a-InGaZnO$_{4}$:O_i, charge -1, with O bonded to Zn at 1.94 Å, Zn at 1.97 Å, Zn at 2.04 Å, Zn at 2.05 Å
functional: r2SCAN meta-GGA
remark: a learned potential made the glass
net charge on that O (Bader partitioning): -1.16 e

SiOCH, modeled as methylated amorphous SiO$_{2}$ with 2.8 Si-CH$_{3}$ and 1.4 OH per nm², reaction O-H* + RuCp2 → O-Ru(C5H5)* + CpH (RuCp2 = bis(cyclopentadienyl)ruthenium) at a full inhibitor layer of bis(dimethylamino)dimethylsilane (bound by SiMe2(NMe2)2 + H* → SiC4H12N* + C2H7N; 0.7 per nm²), lateral cell area 1.45 nm², under 10 Pa of gas
functional: transition-state theory on HSE06-D3(BJ)//r2SCAN+rVV10
remark: not checked against measurements; one patch of a glass that a learned potential made; the slab may have a lower form; with estimated vibrations
E$_{a}$(from adsorbed state, 250 °C) in the Arrhenius rate law: 2.61 eV
log k (base 10, k in s⁻¹) for the surface reaction from the adsorbed state at 250 °C: -13.1
log10 k$_{r}$ (reverse reaction, k$_{r}$ in s⁻¹) at 250 °C: 7.4
k$_{B}$ T² d ln k$_{des}$/dT for the gaseous product at 250 °C: 1.25 eV
log10(k$_{des}$/s⁻¹) of the gaseous product at 250 °C: 6.5
log10 of the fraction of impinging molecules that react at 250 °C: -24.5

dissociation of adsorbed SiCl$_{3}$CH$_{3}$ into adsorbed SiCl$_{2}$CH$_{3}$ and Cl on Ru(0001)
functional: harmonic transition-state theory on r2SCAN+rVV10//rev-vdW-DF2
remark: the same calculation in rev-vdW-DF2 missed its lab check on barriers
log10 k$_{f}$(200 °C) in s⁻¹: 7.2
log10 k$_{f}$(300 °C) in s⁻¹: 8.2
log10 k$_{f}$(400 °C) in s⁻¹: 8.8
log10 k$_{b}$ (s⁻¹ per site, unit coverages) at 300 °C: -12.4
log10 γ at 300 °C, γ = reaction probability per gas-surface collision: -0.8